First-principles data

When Mo(N(CH3)2)2(NH) adsorbed on Mo/N-terminated β-Mo2N(001) is calculated with rev-vdW-DF2, the shortest bond from adsorbate Mo to surface N is 1.98 Å, the shortest bond from adsorbate Mo to surface Mo is 2.53 Å, the shortest bond from adsorbate N to surface Mo is 2.16 Å, the longest Mo-N bond length within the adsorbate is 2.15 Å and the longest C-N bond length within the adsorbate is 1.48 Å.